* 4-layer stack of InSe in AbbA BccB CbbC AccA stacking, stacking notation starts at the bottom, capitals mark anions: r2SCAN+rVV10 (remark: not checked against measurements) share of the conduction band minimum on layer 1 from the bottom 19 %, share of the conduction band minimum on layer 2 from the bottom 31 %, share of the conduction band minimum on layer 3 from the bottom 31 %, share of the conduction band minimum on layer 4 from the bottom 19 %